First-principles data

Crystal, Symmetry, Case, Functional, Energy of a vacancy of C with the RPA's correction [eV]
monoclinic UHfNb2C4, P2/m, neutral C vacancy, r2SCAN with the RPA's correction, 1.56